Crystal	Symmetry	Case	Method	Remark	Result
AuGe4Ni4PdRh2	I4mm, No. 107	biaxial ε∥ = +0.8%, (001) plane	PBEsol	-	wavenumber of the lowest-lying optical phonon at the Brillouin zone centre (negative if imaginary) 64.59 cm^-1
Pb2S2SeZn	C2/c, No. 15	-	MACE-MPA-0 (machine-learned potential)	-	wavenumber of the lowest-lying optical phonon at the Brillouin zone centre (negative if imaginary) -124.5 cm^-1
AlGaSSe2TeZn	P1, No. 1	-	r2SCAN	-	wavenumber of the lowest-lying optical phonon at the Brillouin zone centre (negative if imaginary) 77.25 cm^-1; ε∞ (isotropic average) 6.368; long-wavelength refractive index n∞ averaged over polarisation directions 2.523
ordered Cd0.75Zn0.25Te0.75S0.25	Pmm2, No. 25	-	HSE06	-	wavenumber of the lowest-lying optical phonon at the Brillouin zone centre (negative if imaginary) 34.35 cm^-1
LaCo	R-3m	-	HSEsol	-	wavenumber of the lowest-lying optical phonon at the Brillouin zone centre (negative if imaginary) 34.43 cm^-1
ordered Cd0.8Hg0.2Se	I-4m2, No. 119	-	PBEsol	-	wavenumber of the lowest-lying optical phonon at the Brillouin zone centre (negative if imaginary) 24.00 cm^-1; average κL at 300 K 1.991 W/mK; phonon thermal conductivity perpendicular to the c-axis at 300 K 2.209 W/mK; average κL at 300 K (isotopically pure) 2.011 W/mK
HgLi2SeSnTe3	Cm, No. 8	+2.4% [010] uniaxial strain, lateral dimensions fixed	PET-OMat-S (machine-learned potential)	-	wavenumber of the lowest-lying optical phonon at the Brillouin zone centre (negative if imaginary) 32.88 cm^-1
Ba3W2N6	I4/mmm	-	SevenNet-l3i5 (machine-learned potential)	-	wavenumber of the lowest-lying optical phonon at the Brillouin zone centre (negative if imaginary) -250.2 cm^-1
ordered CsSr0.5Ca0.5Cl3	Fm-3m, No. 225	-	PET-MAD-S 1.6+D3(BJ) (machine-learned potential)	-	wavenumber of the lowest-lying optical phonon at the Brillouin zone centre (negative if imaginary) -62.96 cm^-1
GeNiZr2	P2_1/m, No. 11	-	HSE06	-	wavenumber of the lowest-lying optical phonon at the Brillouin zone centre (negative if imaginary) 94.12 cm^-1
AlAs3N3P	P3m1, No. 156	-	MACE-MPA-0 (machine-learned potential)	-	wavenumber of the lowest-lying optical phonon at the Brillouin zone centre (negative if imaginary) -221.7 cm^-1
Ag2Al3AuZr3	P-62m, No. 189	-	PBEsol	-	wavenumber of the lowest-lying optical phonon at the Brillouin zone centre (negative if imaginary) 76.65 cm^-1
Ba2PbSSe3Sn	Pm, No. 6	-	HSE06	-	wavenumber of the lowest-lying optical phonon at the Brillouin zone centre (negative if imaginary) 25.93 cm^-1
KRhSe2	R3m	+3% biaxial strain in the (0001) plane	HSE06	-	wavenumber of the lowest-lying optical phonon at the Brillouin zone centre (negative if imaginary) 94.66 cm^-1
BeHgS4Zn2	R3m, No. 160	-	r2SCAN	-	wavenumber of the lowest-lying optical phonon at the Brillouin zone centre (negative if imaginary) 27.24 cm^-1
BaZnO2	Cmcm	at 8 GPa	PBEsol	doubtful: differences from other cells or methods may come from unequal k-meshes, smearings or other settings	wavenumber of the lowest-lying optical phonon at the Brillouin zone centre (negative if imaginary) 31.48 cm^-1
alpha-quartz GeO2	P3121	-	rigid-ion Morse (force field)	-	wavenumber of the lowest-lying optical phonon at the Brillouin zone centre (negative if imaginary) 102.8 cm^-1
BaSrAuAg	F-43m	-	PBEsol	-	wavenumber of the lowest-lying optical phonon at the Brillouin zone centre (negative if imaginary) 45.95 cm^-1; dimensionless electron–phonon coupling λel-ph 0.441; conduction-electron mean free path at 300 K 5.883 nm
CdZn3Se3Te	Pmm2	+1.2% uniaxial strain along [010]	Stillinger-Weber (force field)	-	wavenumber of the lowest-lying optical phonon at the Brillouin zone centre (negative if imaginary) 62.02 cm^-1
AuBr5Li4	R3m, No. 160	-	r2SCAN	-	wavenumber of the lowest-lying optical phonon at the Brillouin zone centre (negative if imaginary) -34.19 cm^-1; ε∞ (isotropic average) 3.168; long-wavelength refractive index n∞ averaged over polarisation directions 1.780
Ni2V	Cmcm, No. 63	-	MACE-MPA-0 (machine-learned potential)	-	wavenumber of the lowest-lying optical phonon at the Brillouin zone centre (negative if imaginary) 131.0 cm^-1
ordered MoS0.5Te1.5	P-3m1, No. 164	biaxial ε∥ = -1%, (0001) plane	rVV10	-	wavenumber of the lowest-lying optical phonon at the Brillouin zone centre (negative if imaginary) 14.66 cm^-1
ordered CdSe0.25Te0.75	I-42m, No. 121	-	Stillinger-Weber (force field)	-	wavenumber of the lowest-lying optical phonon at the Brillouin zone centre (negative if imaginary) 78.66 cm^-1
Bi2GeSeTe3	R3m, No. 160	(11-20) plane strained biaxially by +3.6%, remaining dimensions unchanged	rVV10	-	wavenumber of the lowest-lying optical phonon at the Brillouin zone centre (negative if imaginary) 20.30 cm^-1
CuAgZnSiSTe3	P1	-	r2SCAN	-	wavenumber of the lowest-lying optical phonon at the Brillouin zone centre (negative if imaginary) 44.22 cm^-1
cubic perovskite Cl3MgRb	-	biaxial ε∥ = +0.5%, (110) plane	r2SCAN	-	wavenumber of the lowest-lying optical phonon at the Brillouin zone centre (negative if imaginary) 70.83 cm^-1; ε∞ (isotropic average) 2.700; long-wavelength refractive index n∞ averaged over polarisation directions 1.643
CoRuSi3V	R3m, No. 160	biaxial ε∥ = +1%, (0001) plane	r2SCAN	-	wavenumber of the lowest-lying optical phonon at the Brillouin zone centre (negative if imaginary) 151.0 cm^-1
PdCu2Ga	P4/mmm	-	PBEsol	doubtful: differences from other cells or methods may come from unequal k-meshes, smearings or other settings	wavenumber of the lowest-lying optical phonon at the Brillouin zone centre (negative if imaginary) 130.2 cm^-1
Ge2La2Se	R-3m, No. 166	under 4 GPa pressure	HSE06	-	wavenumber of the lowest-lying optical phonon at the Brillouin zone centre (negative if imaginary) 99.72 cm^-1
Cl4In2RbTl	P2/m, No. 10	(010) plane strained biaxially by +3.6%, remaining dimensions unchanged	r2SCAN	-	wavenumber of the lowest-lying optical phonon at the Brillouin zone centre (negative if imaginary) -63.44 cm^-1; ε∞ (isotropic average) 3.579; long-wavelength refractive index n∞ averaged over polarisation directions 1.892
Au2BrI	P-421m	at 1 GPa	HSE06+D3(BJ)	-	wavenumber of the lowest-lying optical phonon at the Brillouin zone centre (negative if imaginary) 25.32 cm^-1
KScTe2	P-3m1, No. 164	lattice parameters set to ScAgTe2 values	PBEsol	-	wavenumber of the lowest-lying optical phonon at the Brillouin zone centre (negative if imaginary) 129.8 cm^-1